Calculated properties

Task: estimate the r2SCAN result for interstitial Se in HfTaN2 (Pbcm) (remark: with one N atom pushed out of its site).
Answer: lattice volume expansion due to a single selenium interstitial 28.9 Å3

Q: What does r2SCAN give for Se in an interstitial position in rhombohedral Ti5Al2C3 (R-3m) (remark: with one Al atom pushed out of its site)?
A: The lattice volume expansion due to a single selenium interstitial is 7.4 Å3.

Task: estimate the r2SCAN result for interstitial Se in Co2AlSi2 (P-3m1) (remark: with one Al atom pushed out of its site).
Answer: lattice volume expansion due to a single selenium interstitial 12.2 Å3

Q: What does r2SCAN give for Se in an interstitial position in hexagonal Ni2Sn (P63/mmc)?
A: The lattice volume expansion due to a single selenium interstitial is 52.4 Å3 and the Se-induced change in net cell magnetic moment (one atom added) is 0.00 μ_B.

Task: estimate the r2SCAN result for Se in an interstitial position in cubic CoGaSn (F-43m) (remark: with one Ga atom pushed out of its site).
Answer: lattice volume expansion due to a single selenium interstitial 23.3 Å3

Q: What does r2SCAN give for Se in an interstitial position in alpha-plumbic oxide?
A: The lattice volume expansion due to a single selenium interstitial is 51.8 Å3 and the Se-induced change in net cell magnetic moment (one atom added) is 0.00 μ_B.

Q: What does r2SCAN give for Se in an interstitial position in orthorhombic manganese germanium nitride?
A: The lattice volume expansion due to a single selenium interstitial is 22.8 Å3 and the Se-induced change in net cell magnetic moment (one atom added) is 0.00 μ_B.

Q: What does r2SCAN give for Se in an interstitial position in monoclinic Zr2TiC2 (C2/m) (remark: with one C atom pushed out of its site)?
A: The lattice volume expansion due to a single selenium interstitial is 16.6 Å3.

Task: estimate the r2SCAN result for Se in an interstitial position in cubic Sc3ZrN3 (I-43m) (remark: with one N atom pushed out of its site).
Answer: lattice volume expansion due to a single selenium interstitial 16.6 Å3

Q: What does r2SCAN give for Se in an interstitial position in cubic nickel diphosphide?
A: The lattice volume expansion due to a single selenium interstitial is 28.5 Å3 and the Se-induced change in net cell magnetic moment (one atom added) is 0.00 μ_B.

Task: estimate the r2SCAN result for Se in an interstitial position in orthorhombic Nb3C (Pmmn) (remark: with one C atom pushed out of its site).
Answer: lattice volume expansion due to a single selenium interstitial 22.2 Å3

Q: What does r2SCAN give for Se in an interstitial position in rhombohedral Y5Zr3N8 (R-3m) (remark: with one N atom pushed out of its site)?
A: The lattice volume expansion due to a single selenium interstitial is 32.3 Å3.

Q: What does r2SCAN give for Se in an interstitial position in rhombohedral Mn3CoSi4 (R3) (remark: with one Si atom pushed out of its site)?
A: The lattice volume expansion due to a single selenium interstitial is 21.8 Å3.